Computed values

[DFT (r2SCAN)] ZnSnF6 (#148): net magnetic moment μ = 0.0 μB/atom